Calculated properties

MoBe22 (Fd-3m) was studied in r²SCAN, where its net moment equals 0.00 μB/atom.